DFT results

Crystal & Space group & Method & Volume [Å³/atom] \\
\hline
InAg$_2$Y$_3$ & P4/mmm & GGA-PBEsol & 23.9 \\